First-principles data

Q: What does a collision-limit estimate on CCSD(T)//PBE0-D3(BJ) give for the gas-phase reaction AgCl(C2H4) → AgCl + C2H4 (remark: not checked against measurements)?
A: The log10 of an upper bound on the high-pressure rate constant in s⁻¹ at 200 °C is 4.4, the log10 of an upper bound on the high-pressure rate constant in s⁻¹ at 300 °C is 6.6 and the log10 of an upper bound on the high-pressure rate constant in s⁻¹ at 400 °C is 8.2.

Q: What does B3LYP-D4/C-PCM give for the aqueous cleavage of the Si-Br bond of SiH2(SiH3)-Br (a cluster model of silicon after a halogen's etch) by HF (3 further explicit waters, etchant at 1 mol/L, associative path) (remark: this method missed its lab check; rough, as its top isn't a saddle)?
A: The free-energy increase ΔG at 25 °C between the two states identified by ωB97M-V as setting the barrier is 25.4 kJ/mol.

Task: estimate the LC-ωPBE-D3(BJ)/SMD//B3LYP-D4 with no outer waters result for the aqueous conversion of [Mn(C2H7NO)(H2O)4]²⁺ (octahedral, sextet, ligand bound by 1 alcohol OH and 1 amine N, protonated at coordinated alcohol O) to [Mn(C2H7NO)(H2O)5]²⁺ (octahedral, sextet, ligand bound by 1 amine N, protonated at alcohol O) (balanced by liquid water; ligand, in any protonation state: ethanolamine) (remark: not checked against measurements).
Answer: standard Gibbs energy difference (products − reactants) at 25 °C 20.6 kJ/mol

Task: estimate the r²SCAN on r²SCAN+rVV10 geometries result for an O atom (in C4H12HfO4; bonded to C and Hf, and to Si of the surface) of reacted Hf(OMe)4 (turned into C4H12FHfO4 (with F from the slab, on Si)) on β-Si3N4(0001) with 6.0 F and 6.0 NH per nm² (surface coverage 0.67 nm⁻²) (remark: other products may be lower).
Answer: ground-state q_Bader(O) -1.39 e, final-state Bader charge of O, including the core-hole charge -0.81 e and Bader electron gain ΔN of the adsorbate in response to core ionization (overestimates the transferred charge) 0.17